Computed values

Task: estimate the LDA result for RbOsF6 in R-3m.
Answer: magnetic moment 0.38 μB per atom

Q: What does LDA give for CaHgNi4 in F-43m?
A: The magnetic moment is 0.00 μB per atom.